First-principles data

Crystal & Symmetry & Theory & Remark & Highest zone-center phonon frequency [cm⁻¹] \\
\hline
Mn$_{2}$CdGe & I4mm & DFT-PBEsol & without LO-TO splitting & 380 \\